C28H34N4O2 in P-1, triclinic | r2SCAN+rVV10 | N 2p orbital occupancy per atom: 3.5 | centroid of the occupied N 2p PDOS (E_VBM = 0): -5.84 eV
Y3Au7Sn3 in P6_3/m, hexagonal | r2SCAN meta-GGA | Y 4d orbital occupancy per atom: 2.2 | EF-referenced center of mass of the occupied Y 4d partial DOS: -2.92 eV | Au 5d orbital occupancy per atom: 9.6 | EF-referenced center of mass of the occupied Au 5d partial DOS: -4.90 eV | Sn 5s orbital occupancy per atom: 1.5 | EF-referenced center of mass of the occupied Sn 5s partial DOS: -7.69 eV
Ca2CoRh2Ir2B4 in Fmmm, orthorhombic | r2SCAN meta-GGA | B 2p orbital occupancy per atom: 2.5 | EF-referenced center of mass of the occupied B 2p partial DOS: -3.85 eV
Zr2AlN in R-3m, rhombohedral | r2SCAN meta-GGA | Zr 4d orbital occupancy per atom: 2.8 | EF-referenced center of mass of the occupied Zr 4d partial DOS: -2.86 eV | Al 3p orbital occupancy per atom: 2.2 | EF-referenced center of mass of the occupied Al 3p partial DOS: -2.66 eV | N 2p orbital occupancy per atom: 4.0 | EF-referenced center of mass of the occupied N 2p partial DOS: -5.38 eV
LaCu5Zn7 in Imm2, orthorhombic | r2SCAN meta-GGA | La 5d orbital occupancy per atom: 3.1 | EF-referenced center of mass of the occupied La 5d partial DOS: -2.24 eV | La 4f orbital occupancy per atom: 0.2 | EF-referenced center of mass of the occupied La 4f partial DOS: -2.17 eV | Cu 3d orbital occupancy per atom: 9.8 | EF-referenced center of mass of the occupied Cu 3d partial DOS: -3.20 eV
CsAuO in I4/mmm, tetragonal | r2SCAN+rVV10 | Cs 5p orbital occupancy per atom: 5.9 | centroid of the occupied Cs 5p PDOS (E_VBM = 0): -8.28 eV | Au 5d orbital occupancy per atom: 9.4 | centroid of the occupied Au 5d PDOS (E_VBM = 0): -3.13 eV | O 2p orbital occupancy per atom: 5.1 | centroid of the occupied O 2p PDOS (E_VBM = 0): -3.03 eV
La6RuAu2O in P21/c | r2SCAN meta-GGA | Au 5d orbital occupancy per atom: 9.5 | EF-referenced center of mass of the occupied Au 5d partial DOS: -4.99 eV | O 2p orbital occupancy per atom: 4.8 | EF-referenced center of mass of the occupied O 2p partial DOS: -4.83 eV
Cs2B6H6 in Fm-3m, cubic | r2SCAN meta-GGA | Cs 5p orbital occupancy per atom: 6.0 | centroid of the occupied Cs 5p PDOS (E_VBM = 0): -7.23 eV | B 2p orbital occupancy per atom: 2.6 | centroid of the occupied B 2p PDOS (E_VBM = 0): -2.40 eV | H 1s orbital occupancy per atom: 1.0 | centroid of the occupied H 1s PDOS (E_VBM = 0): -3.78 eV
NaPtBr5 in C2/c | r2SCAN+rVV10 | Pt 5d orbital occupancy per atom: 8.3 | centroid of the occupied Pt 5d PDOS (E_VBM = 0): -3.93 eV | Br 4p orbital occupancy per atom: 5.3 | centroid of the occupied Br 4p PDOS (E_VBM = 0): -2.22 eV
Sc7Cl10 in C2/m, monoclinic | r2SCAN meta-GGA | Sc 3d orbital occupancy per atom: 1.7 | centroid of the occupied Sc 3d PDOS (E_VBM = 0): -2.11 eV | Cl 3p orbital occupancy per atom: 5.4 | centroid of the occupied Cl 3p PDOS (E_VBM = 0): -5.71 eV
HfTi2Ga in Cmcm, orthorhombic | r2SCAN meta-GGA | Ga 4p orbital occupancy per atom: 2.7 | EF-referenced center of mass of the occupied Ga 4p partial DOS: -2.02 eV
Eu3O4Br in Cmcm, orthorhombic | r2SCAN meta-GGA | Br 4p orbital occupancy per atom: 5.3 | centroid of the occupied Br 4p PDOS (E_VBM = 0): -2.69 eV
NaNbO(SeO3)2 in Cmc21 | r2SCAN+rVV10 | Nb 4d orbital occupancy per atom: 2.6 | centroid of the occupied Nb 4d PDOS (E_VBM = 0): -4.19 eV | Se 4p orbital occupancy per atom: 2.1 | centroid of the occupied Se 4p PDOS (E_VBM = 0): -4.87 eV | O 2p orbital occupancy per atom: 4.9 | centroid of the occupied O 2p PDOS (E_VBM = 0): -2.78 eV
CeOI in P4/nmm, tetragonal | r2SCAN+rVV10 | Ce 5d orbital occupancy per atom: 1.3 | centroid of the occupied Ce 5d PDOS (E_VBM = 0): -4.97 eV | Ce 4f orbital occupancy per atom: 1.2 | centroid of the occupied Ce 4f PDOS (E_VBM = 0): -0.54 eV | O 2p orbital occupancy per atom: 4.7 | centroid of the occupied O 2p PDOS (E_VBM = 0): -4.82 eV
La2MgAg3 in P-3m1, trigonal | r2SCAN meta-GGA | La 5d orbital occupancy per atom: 2.5 | EF-referenced center of mass of the occupied La 5d partial DOS: -1.79 eV | La 4f orbital occupancy per atom: 0.1 | EF-referenced center of mass of the occupied La 4f partial DOS: -1.92 eV | Ag 4d orbital occupancy per atom: 9.7 | EF-referenced center of mass of the occupied Ag 4d partial DOS: -5.06 eV
La2AuSn2 in C2/m | r2SCAN meta-GGA | Sn 5s orbital occupancy per atom: 1.4 | EF-referenced center of mass of the occupied Sn 5s partial DOS: -7.57 eV | Sn 5p orbital occupancy per atom: 2.9 | EF-referenced center of mass of the occupied Sn 5p partial DOS: -2.44 eV
Sc6ZnSb2 in P-62m, hexagonal | r2SCAN meta-GGA | Sc 3d orbital occupancy per atom: 1.9 | EF-referenced center of mass of the occupied Sc 3d partial DOS: -1.52 eV | Zn 3d orbital occupancy per atom: 9.9 | EF-referenced center of mass of the occupied Zn 3d partial DOS: -7.11 eV | Sb 5s orbital occupancy per atom: 1.6 | EF-referenced center of mass of the occupied Sb 5s partial DOS: -10.20 eV
Sc6NiAl2 in P-62m | r2SCAN meta-GGA | Sc 3d orbital occupancy per atom: 1.8 | EF-referenced center of mass of the occupied Sc 3d partial DOS: -1.27 eV | Ni 3d orbital occupancy per atom: 8.8 | EF-referenced center of mass of the occupied Ni 3d partial DOS: -2.24 eV | Al 3p orbital occupancy per atom: 2.8 | EF-referenced center of mass of the occupied Al 3p partial DOS: -1.77 eV
Mg2Co3Si in P6_3/mmc, hexagonal | r2SCAN meta-GGA | Co 3d orbital occupancy per atom: 7.9 | EF-referenced center of mass of the occupied Co 3d partial DOS: -2.62 eV | Si 3p orbital occupancy per atom: 3.6 | EF-referenced center of mass of the occupied Si 3p partial DOS: -4.11 eV
V12MnSi3 in Pmmm, orthorhombic | r2SCAN meta-GGA | V 3d orbital occupancy per atom: 4.0 | EF-referenced center of mass of the occupied V 3d partial DOS: -1.64 eV | Mn 3d orbital occupancy per atom: 5.8 | EF-referenced center of mass of the occupied Mn 3d partial DOS: -2.22 eV | Si 3p orbital occupancy per atom: 3.2 | EF-referenced center of mass of the occupied Si 3p partial DOS: -3.63 eV
RbRa2BiO5 in Immm, orthorhombic | r2SCAN meta-GGA | Rb 4p orbital occupancy per atom: 6.0 | centroid of the occupied Rb 4p PDOS (E_VBM = 0): -9.85 eV | Bi 6s orbital occupancy per atom: 1.0 | centroid of the occupied Bi 6s PDOS (E_VBM = 0): -8.25 eV | Bi 6p orbital occupancy per atom: 1.1 | centroid of the occupied Bi 6p PDOS (E_VBM = 0): -3.27 eV
TiTa2Sb in P4_2/mmc, tetragonal | r2SCAN meta-GGA | Sb 5p orbital occupancy per atom: 3.5 | EF-referenced center of mass of the occupied Sb 5p partial DOS: -4.42 eV
TlFePaO5 in P-1 | r2SCAN+U | Pa 6d orbital occupancy per atom: 1.6 | centroid of the occupied Pa 6d PDOS (E_VBM = 0): -3.88 eV | Pa 5f orbital occupancy per atom: 1.5 | centroid of the occupied Pa 5f PDOS (E_VBM = 0): -2.46 eV | O 2p orbital occupancy per atom: 4.8 | centroid of the occupied O 2p PDOS (E_VBM = 0): -2.80 eV
In2Te3 in Cm, monoclinic | r2SCAN+rVV10 | In 5s orbital occupancy per atom: 1.1 | centroid of the occupied In 5s PDOS (E_VBM = 0): -5.79 eV | In 5p orbital occupancy per atom: 1.7 | Te 5s orbital occupancy per atom: 1.7 | centroid of the occupied Te 5s PDOS (E_VBM = 0): -10.79 eV | Te 5p orbital occupancy per atom: 4.3
PdGe2 in Pnnm, orthorhombic | r2SCAN meta-GGA | Pd 4d orbital occupancy per atom: 9.2 | EF-referenced center of mass of the occupied Pd 4d partial DOS: -3.83 eV | Ge 4s orbital occupancy per atom: 1.5 | EF-referenced center of mass of the occupied Ge 4s partial DOS: -8.27 eV | Ge 4p orbital occupancy per atom: 2.5 | EF-referenced center of mass of the occupied Ge 4p partial DOS: -3.32 eV
SrCrTi(PO4)3 in R3c | r2SCAN+U | Cr 3d orbital occupancy per atom: 4.0 | centroid of the occupied Cr 3d PDOS (E_VBM = 0): -2.08 eV | Ti 3d orbital occupancy per atom: 1.9 | centroid of the occupied Ti 3d PDOS (E_VBM = 0): -4.65 eV | P 3p orbital occupancy per atom: 1.0 | centroid of the occupied P 3p PDOS (E_VBM = 0): -5.71 eV
Ba2Ti3O8 in C2/m | r2SCAN meta-GGA | Ba 5p orbital occupancy per atom: 5.9 | centroid of the occupied Ba 5p PDOS (E_VBM = 0): -10.29 eV | Ti 3d orbital occupancy per atom: 2.0 | centroid of the occupied Ti 3d PDOS (E_VBM = 0): -2.92 eV | O 2p orbital occupancy per atom: 5.0 | centroid of the occupied O 2p PDOS (E_VBM = 0): -2.02 eV
Cu3Zn3(AsO4)4 in P21/c | r2SCAN+U | Cu 3d orbital occupancy per atom: 9.2 | centroid of the occupied Cu 3d PDOS (E_VBM = 0): -3.45 eV | Zn 3d orbital occupancy per atom: 9.9 | centroid of the occupied Zn 3d PDOS (E_VBM = 0): -4.24 eV | As 4s orbital occupancy per atom: 0.5 | centroid of the occupied As 4s PDOS (E_VBM = 0): -9.05 eV
ScZr2Fe in Pnma, orthorhombic | r2SCAN meta-GGA | Sc 3d orbital occupancy per atom: 1.8 | EF-referenced center of mass of the occupied Sc 3d partial DOS: -1.46 eV | Zr 4d orbital occupancy per atom: 3.2 | EF-referenced center of mass of the occupied Zr 4d partial DOS: -1.67 eV | Fe 3d orbital occupancy per atom: 6.9 | EF-referenced center of mass of the occupied Fe 3d partial DOS: -1.93 eV
Sr2RhAu3Ga4 in P-4m2, tetragonal | r2SCAN meta-GGA | Rh 4d orbital occupancy per atom: 8.5 | EF-referenced center of mass of the occupied Rh 4d partial DOS: -2.24 eV | Au 5d orbital occupancy per atom: 9.6 | EF-referenced center of mass of the occupied Au 5d partial DOS: -5.23 eV | Ga 4s orbital occupancy per atom: 1.4 | EF-referenced center of mass of the occupied Ga 4s partial DOS: -6.43 eV
TaOBrCl2 in C2/m, monoclinic | r2SCAN+rVV10 | Cl 3p orbital occupancy per atom: 5.3 | centroid of the occupied Cl 3p PDOS (E_VBM = 0): -1.94 eV
MgAuIn in P-62m, hexagonal | r2SCAN meta-GGA | Au 5d orbital occupancy per atom: 9.7 | EF-referenced center of mass of the occupied Au 5d partial DOS: -5.20 eV | In 5s orbital occupancy per atom: 1.5 | EF-referenced center of mass of the occupied In 5s partial DOS: -5.36 eV | In 5p orbital occupancy per atom: 2.5 | EF-referenced center of mass of the occupied In 5p partial DOS: -3.32 eV